Computed values

Y2Ir3Sn5 (Cmc21) was studied in r²SCAN, where its states at the Fermi level equals 0.40 per eV per atom.

Within r2SCAN+rVV10, CuGeSe3 (C2/m) is found to have a volume of 22.9 Å³/atom.

SrCa2LaTe4 (P2/m) was studied in r2SCAN+rVV10 (remark: metallic, and in good metals electrons carry most of the heat), where its bulk over shear modulus equals 1.69, its longitudinal sound speed equals 3.96 km/s, its transverse sound speed equals 2.28 km/s, its mean sound speed equals 2.53 km/s, its Debye temperature equals 234 K and its minimum lattice thermal conductivity equals 0.46 W/(m K).

Within r²SCAN, YScZnGa (F-43m) is found to have an absorption of a small sphere in water (400 to 700 nm) of 13 μm²/μm³ and an absorption of a small sphere in water (700 to 1350 nm) of 3.5 μm²/μm³.

Cs2NaZrI6 (C2/m) was studied in r2SCAN+rVV10, where its distance to the next valence band of its spin equals 2.20 eV.

K2Cu2HgBr6 (C2/m) was studied in r2SCAN with spin–orbit coupling, where its valence spin splitting equals 0.00 meV, its valence spin splitting coefficient α equals 0.00 eV Å, its conduction spin splitting equals 0.00 meV and its conduction spin splitting coefficient α equals 0.00 eV Å.

Within r²SCAN, Sc2RhSn6 (Cmmm) is found to have a calculated band gap with spin-orbit coupling of 0.00 eV.

Within r²SCAN, Ba2ZnIn2 (C2/m) is found to have a reflectance (450 nm) of 52 %, a reflectance (550 nm) of 49 %, a reflectance (633 nm) of 48 % and a reflectance (650 nm) of 48 %.